DFT results

DFT (r2SCAN) gives strontium gold germanide (SrAu<sub>6</sub>Ge<sub>2</sub>) in P4/mmm a PDOS(E<sub>F</sub>) of strontium 4d orbitals per eV per atom of Sr of 0.28, a PDOS(E<sub>F</sub>) of gold 5d orbitals per eV per atom of Au of 0.087, a PDOS(E<sub>F</sub>) of germanium 4s orbitals per eV per atom of Ge of 0.078 and a PDOS(E<sub>F</sub>) of germanium 4p orbitals per eV per atom of Ge of 0.31.
DFT (r2SCAN) predicts that intermetallic Mg<sub>8</sub>RuPt<sub>2</sub> in Immm has a PDOS(E<sub>F</sub>) of ruthenium 4d orbitals per eV per atom of Ru of 0.85 and a PDOS(E<sub>F</sub>) of platinum 5d orbitals per eV per atom of Pt of 0.14.